Pb6S2SeTe3 in Amm2
functional: DFT (r2SCAN)
hole effective mass (harmonic mean over directions): 0.151 m_0

CdS3Se2Zn4 in R3m
functional: DFT-PBEsol
hole effective mass (harmonic mean over directions): 0.332 m_0
G_Hill: 27.27 GPa
Hill Young's modulus EH: 72.21 GPa
second-order elastic constant C11: 105.6 GPa
second-order elastic constant C12: 51.87 GPa